{"formula": "chalcopyrite lithium indium telluride", "xc": "r²SCAN+rVV10", "highest hole effective mass in any crystal direction [m₀]": 0.74, "splitting between the top two valence bands at the VBM [eV]": 0.09, "smallest splitting between the lowest and next conduction bands near the conduction band minimum [eV]": 0.58, "minimum splitting between the top two valence bands near the VBM [eV]": 0.02, "absolute CBM offset between spin channels [eV]": 0.00, "magnitude of the exchange splitting of the valence band edge [eV]": 0.00}
{"formula": "BaYTe2", "sg": "P63/mmc, no. 194", "xc": "r2SCAN", "width of the photon-energy range with indefinite permittivity [eV]": 0.00, "chroma C*": 20, "perceptual lightness L*": 41, "redness (a*)": 1, "b* value": -20, "lowest of the three principal plasma energies [eV]": 3.20}
{"formula": "sodium tetrafluorobromate", "sg": "I4/mcm, no. 140", "xc": "DD-r²SCANH with spin-orbit coupling", "DD-r2SCANH minimum direct gap minus fundamental gap [eV]": 0.00}
{"formula": "LaCdO2I", "sg": "Cmc21, no. 36", "xc": "vdW-DF3-opt2", "magnetic moment per atom [μB per atom]": 0.00}
{"formula": "GeSbTe3", "sg": "R-3, no. 148", "xc": "r²SCAN+D4, averaged at 300 K", "average effective mass of holes [m₀]": 0.49}
{"formula": "Sr8Al12O21Te2", "sg": "P1", "xc": "r²SCAN with independent particles and HSE06's gap, at 589 nm", "optical birefringence at λ = 589 nm (provided ħω is below the direct bandgap)": 0.356, "sub-direct-gap refractive index n(589 nm)": 2.02}
{"formula": "PbInTe2", "sg": "R-3m, no. 166", "xc": "PBEsol with the coupling to phonons", "Sommerfeld coefficient [mJ/(mol K²)]": 7.78}
{"formula": "CaPbTi2O6", "sg": "Pmc21", "xc": "HSE06", "computed band gap [eV]": 3.25}
{"formula": "Ag3InSe2I2", "sg": "P-4m2, no. 115", "xc": "r²SCAN+rVV10", "magnetic moment per atom [μB per atom]": 0.00}
{"formula": "Mg6HgGa2", "sg": "P-62m, no. 189", "xc": "r2SCAN", "magnetic moment per atom [μB per atom]": 0.00}
{"formula": "CaSO4·2H2O", "sg": "C2/c", "xc": "HSE06", "computed direct gap E_g^dir [eV]": 7.77}
{"formula": "Li4Ba3SrF12", "sg": "Im-3m", "xc": "r2SCAN", "ΔE_f [eV per atom]": -3.78}
{"formula": "Ti2Ge2SbTe", "sg": "P4mm, no. 99", "xc": "r2SCAN", "crystallographic density D_x [g cm⁻³]": 7.12, "ΔE vs. competing phases [meV atom⁻¹]": 26, "energy of cohesion [eV per atom]": 4.17, "density of states at the Fermi energy [per eV per atom]": 0.34}
{"formula": "Ca3As2P", "sg": "P-62m", "xc": "r²SCAN+rVV10", "volume [Å3/atom]": 25.2}
{"formula": "SrGa2Sb2O7", "sg": "R32, no. 155", "xc": "r2SCAN", "volume [Å3/atom]": 16.9}
{"formula": "NaVWO6", "sg": "Cm", "xc": "r2SCAN", "magnetic moment per atom [μB per atom]": 0.00}